Ge1 Li2 Mg2 O5 (P21); DD-r2SCANH with spin-orbit coupling; excess of the least direct gap over the band gap by DD-r2SCANH: 0.00 eV
F5 Fr2 O1 Ta1 (Cm); DD-r2SCANH with spin-orbit coupling; excess of the least direct gap over the band gap by DD-r2SCANH: 0.04 eV
Ba1 Bi1 O6 Sb1 Sr1 (F-43m); DD-r2SCANH with spin-orbit coupling; excess of the least direct gap over the band gap by DD-r2SCANH: 1.32 eV
F1 K3 Te1 (Pm-3m); DD-r2SCANH with spin-orbit coupling; excess of the least direct gap over the band gap by DD-r2SCANH: 0.00 eV
Cu1 P2 S6 Tl1 (R3); DD-r2SCANH with spin-orbit coupling; excess of the least direct gap over the band gap by DD-r2SCANH: 0.00 eV
Ba1 O3 Sb1 (C2/m); DD-r2SCANH with spin-orbit coupling; excess of the least direct gap over the band gap by DD-r2SCANH: 0.11 eV
Al2 Se4 Zn1 (Amm2); DD-r2SCANH with spin-orbit coupling; excess of the least direct gap over the band gap by DD-r2SCANH: 0.13 eV
Cs1 O3 P1 (P21); DD-r2SCANH with spin-orbit coupling; excess of the least direct gap over the band gap by DD-r2SCANH: 0.17 eV
Cd1 K2 N12 (I-42m); DD-r2SCANH with spin-orbit coupling; excess of the least direct gap over the band gap by DD-r2SCANH: 0.02 eV
ThZrCl8 (I-4); DD-r2SCANH with spin-orbit coupling; excess of the least direct gap over the band gap by DD-r2SCANH: 0.19 eV
ordered Rb0.5K0.5Br (R-3m); DD-r2SCANH with spin-orbit coupling; excess of the least direct gap over the band gap by DD-r2SCANH: 0.00 eV
Mg2 P2 Zn1 (P3m1); DD-r2SCANH with spin-orbit coupling; excess of the least direct gap over the band gap by DD-r2SCANH: 0.58 eV
Li4PbO4 (P-43m); DD-r2SCANH with spin-orbit coupling; excess of the least direct gap over the band gap by DD-r2SCANH: 0.00 eV
Sr2InNbO6 (P21/c); DD-r2SCANH with spin-orbit coupling; excess of the least direct gap over the band gap by DD-r2SCANH: 0.11 eV
Ba1 Li4 Te3 (P4/mmm); DD-r2SCANH with spin-orbit coupling; excess of the least direct gap over the band gap by DD-r2SCANH: 0.00 eV
Cu1 Lu1 Se2 (P3m1); DD-r2SCANH with spin-orbit coupling; excess of the least direct gap over the band gap by DD-r2SCANH: 0.45 eV